{"formula": "cubic NaSr4Ta3O12", "sg": "Im-3m", "xc": "HSE06+BSE", "binding energy of the first direct exciton [eV]": 0.778, "photon energy of the first optically allowed exciton resonance [eV]": 4.147, "n at 589 nm including e–h interaction": 2.158}
{"formula": "cubic LiLuNiSn", "sg": "F-43m", "case": "neutral O at an interstitial site (O_i), 32-atom supercell", "xc": "HSE06 hybrid DFT", "calculated widest band gap in the vicinity of the Fermi level [eV]": 0.268, "calculated energy of the lowest unoccupied state relative to the highest occupied state [eV]": 0.268}